Computed values

The reaction O-H* + Hf(NMe2)4 → O-Hf(NMe2)3* + HNMe2 (Hf(NMe2)4 = tetrakis(dimethylamido)hafnium) at a full inhibitor layer of butylphosphonic acid (bound by BuPO3H2 + OH* → PC4H10O3* + H2O; 0.7 per nm²) on methylated amorphous SiO2 (a model of SiOCH), with 2.8 Si-CH3 and 1.4 OH per nm² (1.45 nm² cell, gas at 10 Pa) was studied in transition-state theory on ωB97M-V//r²SCAN+rVV10 (remark: not checked against measurements; from a constrained structure, not a true saddle; one patch of a glass that a learned potential made; the slab may have a lower form; the top may be a constrained point on the way into the layer; with estimated vibrations), where its log10 of the forward rate constant from the adsorbed state (s⁻¹) at 250 °C equals 4.5.